* CoNi2Si6 (space group Immm), (001) surface, 5.7 Å film: PET-OMat-S (machine-learned potential) surface energy per unit area 1.40 J/m²
* ZrTaSi4 (space group F222), (110) slab, 8.5 Å thick: GGA-PBEsol surface energy per unit area 2.54 J/m²
* TiNiSi2 (space group Pmn21), (100) surface, 3.8 Å film: RPBE (remark: doubtful: it includes the strain energy of another functional's geometry) surface energy per unit area 1.21 J/m²
* hexagonal delafossite CuScO2, (11-20) slab, 4.9 Å thick: GGA-PBE surface energy per unit area 1.07 J/m²
* orthorhombic LiMgN, (001) slab, 12.5 Å thick: GGA-PBEsol surface energy per unit area 1.91 J/m²
* rhombohedral In2O3, (0001) slab, 12.1 Å thick: r2SCAN meta-GGA surface energy per unit area 1.36 J/m²
* AlPO4 (space group I-4), (100) slab, 10.1 Å thick: PET-OMAD-S (machine-learned potential) surface energy per unit area 1.04 J/m²
* CrMo3C2N2 (space group P-6m2), (11-20) slab, 4.2 Å thick: SevenNet-l3i5 (machine-learned potential) surface energy per unit area 2.30 J/m²
* B20 RhGe (space group P213), (001) slab, 7.3 Å thick: GGA-PBE (remark: doubtful: it includes the strain energy of another functional's geometry) surface energy per unit area 1.06 J/m²
* rock-salt TiC (space group Fm-3m), (110) slab, 9.1 Å thick: GGA-PBE (remark: doubtful: it includes the strain energy of another functional's geometry) surface energy per unit area 3.63 J/m²; vs measured: TiC (Fm-3m): mean surface energy 1.19 J/m² (face)
* alpha-V2O5 (space group Pmmn), (010) surface, 5.8 Å film: PBE+U (remark: doubtful: it includes the strain energy of another functional's geometry) surface energy per unit area 0.62 J/m²
* GaAlNP (space group P3m1), (11-20) slab, 5.3 Å thick: r2SCAN meta-GGA (remark: doubtful: it includes the strain energy of another functional's geometry) surface energy per unit area 0.78 J/m²
* Cs2NaFeF6 (space group Fm-3m), (110) slab, 12.3 Å thick: GGA-PBEsol surface energy per unit area 0.37 J/m²
* M-YTaO4 (space group C2/c), (010) surface, 16.6 Å film: BLYP (remark: doubtful: it includes the strain energy of another functional's geometry) surface energy per unit area 1.08 J/m²
* monoclinic HfO2 (space group P21/c), (001) surface, 13.2 Å film: GGA-PBE surface energy per unit area 1.38 J/m²
* TiTa3NbC5 (space group Imm2), (010) surface, 6.7 Å film: PET-OMat-S (machine-learned potential) surface energy per unit area 1.31 J/m²
* AlN (space group Fm-3m), (001) surface, 4.0 Å film: GGA-PBE surface energy per unit area 1.31 J/m²
* RuIrNiCu (space group Pmm2), (110) slab, 6.5 Å thick: GGA-PBEsol (remark: doubtful: it includes the strain energy of another functional's geometry) surface energy per unit area 2.41 J/m²
* PtTe2 (space group P-3m1), (11-20) slab, 10.1 Å thick: GGA-PBE (remark: doubtful: it includes the strain energy of another functional's geometry) surface energy per unit area 0.78 J/m²
* orthorhombic perovskite BaCeO3 (space group Pnma), (001) slab, 9.3 Å thick: r2SCAN meta-GGA surface energy per unit area 0.91 J/m²
* NbCo6Ge6 (space group P6/mmm), (10-11) surface, 11.2 Å film: PET-OMat-S (machine-learned potential) surface energy per unit area 1.42 J/m²
* Cs4NF (space group C2/m), (010) slab, 4.5 Å thick: WC (remark: doubtful: it includes the strain energy of another functional's geometry) surface energy per unit area 0.16 J/m²
* chalcopyrite ZnGeP2 (space group I-42d), (110) slab, 7.8 Å thick: GGA-PBE surface energy per unit area 0.72 J/m²
* BaCu (space group P63/mmc), (10-10) slab, 11.7 Å thick: DFT-LDA (remark: doubtful: it includes the strain energy of another functional's geometry) surface energy per unit area 0.90 J/m²
* Ba2N (space group R-3m), (11-20) surface, 7.9 Å film: GGA-PBEsol surface energy per unit area 0.26 J/m²
* MnGaGe (space group P4/nmm), (001) slab, 17.6 Å thick: GGA-PBEsol (remark: doubtful: it includes the strain energy of another functional's geometry) surface energy per unit area 1.36 J/m²
* MgAg2Al (space group Fm-3m), (110) slab, 4.6 Å thick: PET-OMAD-S (machine-learned potential) surface energy per unit area 0.85 J/m²
* NiPt (space group R-3m), (10-10) slab, 3.8 Å thick: DFT-LDA surface energy per unit area 2.44 J/m²
* TiSiO4 (space group Pmn21), (100) surface, 5.7 Å film: GGA-PBE surface energy per unit area 0.61 J/m²
* Cd2HgS2Se (space group Cm), (010) slab, 8.3 Å thick: GGA-PBE (remark: doubtful: it includes the strain energy of another functional's geometry) surface energy per unit area 0.30 J/m²
* Ga2AlAs3 (space group Imm2), (010) surface, 12.2 Å film: vdW-DF-C09 (remark: doubtful: it includes the strain energy of another functional's geometry) surface energy per unit area 0.79 J/m²
* Fe3Co3NiPd2 (space group P31m), (10-10) slab, 3.8 Å thick: PET-OMat-S (machine-learned potential) surface energy per unit area 1.93 J/m²